| Crystal | Method | Remark | Log10 of the rate constant in cm³ molecule⁻¹ s⁻¹ (100 °C, high-pressure limit) | Log10 of the rate constant in cm³ molecule⁻¹ s⁻¹ (200 °C, high-pressure limit) | Log10 of the rate constant in cm³ molecule⁻¹ s⁻¹ (300 °C, high-pressure limit) | Log10 of the rate constant in cm³ molecule⁻¹ s⁻¹ (400 °C, high-pressure limit) |
|---|---|---|---|---|---|---|
| gas-phase protolysis Mo(CH2CHCH2)Cp(CO)2 + CH3OH → Mo(CH3O)Cp(CO)2 + CH3CHCH2 | transition-state theory with Eckart tunneling on PW6B95-D3(BJ)//ωB97X-D3(BJ) | the same calculation in ωB97M-V missed its lab check on rates; part of the path wasn't followed, so the barrier may be higher | -27.7 | -24.9 | -23.1 | -21.8 |